* tetragonal BC2P (I-42d), temperature: 1500, phases: crystal: r²SCAN V_cryst (AIMD, 1500 K) 8.30 A^3/atom